Simulation summary

Ni₃PtFe₃Mn in Cm (+1.2% shear strain between [010] and [001]) was studied in HSE06 (remark: not the ground state), where its computed band gap equals 0.00 eV. PbGe₂Cl₆ in C2/m (-3% uniaxial strain along [100], other dimensions held) was studied in rev-vdW-DF2, where its computed band gap equals 2.78 eV. Within EV93, Pb₄CdZn₂STe₆ in Cm is found to have a computed band gap of 1.06 eV. Within revTPSS, Ru₂LiNaO₆ in C2 is found to have a computed band gap of 0.00 eV.